Simulation summary

According to r2SCAN+rVV10 shifted to the HSE06 gap, Ba3Sr2CaS6 in C2/m has a direct absorption onset at α = 1 μm⁻¹ of 3.50 eV, a calculated absorption onset relative to the band gap of 0.36 eV, a direct absorption onset at α = 10 μm⁻¹ of 3.70 eV, an optical absorption coefficient for vertical transitions at a wavelength of 589 nm of 0.00 per μm and an ideal PCE at 0.5 μm absorber thickness (direct transitions only) of 1.1 %.
At the r2SCAN+SOC level, LiBaSbSe3 in Pbam shows a hole-band spin splitting of 0.00 meV, a coefficient α of the SOC-induced valence-band spin splitting of 0.00 eV Å, a CB spin splitting of 0.00 meV and a conduction band spin splitting parameter αc of 0.00 eV Å.
According to r2SCAN meta-GGA, Li2Mg2NiRhIn2 in P-4m2 has a Ni 3d contribution to N(EF) in states per eV per Ni atom of 0.59, a Rh 4d contribution to N(EF) in states per eV per Rh atom of 0.60, an In 5s contribution to N(EF) in states per eV per In atom of 0.058 and an In 5p contribution to N(EF) in states per eV per In atom of 0.65.
At the r2SCAN+rVV10 level, the rubidium lithium thorium chloride RbLiThCl6 in P-31c shows an average Bader volume of Rb of 28.9 Å^3, an average Bader volume of Li of 3.7 Å^3, an average Bader volume of Th of 20.2 Å^3 and an average Bader volume of Cl of 35.8 Å^3.